With r2SCAN+rVV10, we obtain for Cs3Tm11Te18 [C2/m] a mean Bader charge on cesium atoms of 0.80 e, a mean Bader charge on thulium atoms of 1.79 e and a mean Bader charge on tellurium atoms of -1.22 e.